Calculated properties

Q: What does DFT (r2SCAN) give for B5P3As2 (space group R3m)?
A: The formation energy is -0.32 eV/atom.

Task: estimate the r2SCAN+D3(BJ) result for Na2KTe3 (space group P-62m) (remark: doubtful: it includes the strain energy of another functional's geometry).
Answer: formation energy -0.87 eV/atom